First-principles data

Task: estimate the PBEsol result for Pu<sub>2</sub>Rh<sub>2</sub>In (P4/mbm).
Answer: formation energy per atom -0.59 eV per atom

Task: estimate the optB88-vdW result for Cl at the B position in PtB (R-3m) (1 in 14) (remark: doubtful: it includes the strain energy of another functional's geometry).
Answer: substitution energy 2.98 eV

Task: estimate the AM05 result for Ir substituting for Ru in MgSc3Ru2 (P4/mmm) (1 in 8).
Answer: electronic density of states near the Fermi level (within about 0.4 eV) 0.537 states/eV per atom

Task: estimate the HISS result for a neutral Rh-on-Cu antisite in CuRhF6 (P-31c) (48-atom cell).
Answer: theoretical maximum gap around the Fermi energy 1.716 eV, theoretical E<sub>LUMO</sub> − E<sub>HOMO</sub> 1.716 eV, cell spin magnetic moment 10 μ_B and maximum spin magnetic moment on a single atom 1.283 μ_B

Q: What does PBEsol give for the (001) surface plane of BiNbO<sub>4</sub> (I4<sub>1</sub>/a) (8.4 Å film)?
A: The electron affinity (EA) is 4.30 eV.

Task: estimate the MACE-MPA-0 (machine-learned potential) result for P substituting for N (next to 2 Ga, 3 Sc and 1 Y) in Y3Sc2GaN6 (Cm) (1 in 18).
Answer: substitution energy 0.51 eV

Task: estimate the HISS result for the (110) surface plane of Cd<sub>2</sub>SSe (I-42d) (6.3 Å film).
Answer: ionization potential 6.61 eV

Task: estimate the r2SCAN result for Ti<sub>3</sub>VC<sub>2</sub>N<sub>2</sub> (C2/m).
Answer: formation energy per atom -1.35 eV per atom

Q: What does HSE06 give for Sn substituting for Te in kotulskite (PdTe) (P63/mmc) (1 in 16)?
A: The electronic density of states near the Fermi level (within about 0.4 eV) is 0.412 states/eV per atom.

Q: What does HSE06 give for Al<sub>3</sub>P<sub>2</sub>Sb (I-4m2)?
A: The theoretical maximum gap around the Fermi energy is 1.629 eV and the theoretical E<sub>LUMO</sub> − E<sub>HOMO</sub> is 1.629 eV.

Task: estimate the r2SCAN result for a (110) thin film of PtHg (about 8 Å thick).
Answer: work function 4.78 eV

Task: estimate the PBEsol result for NaErCl<sub>4</sub> (P2/c).
Answer: net magnetization 0.50 μ_B/atom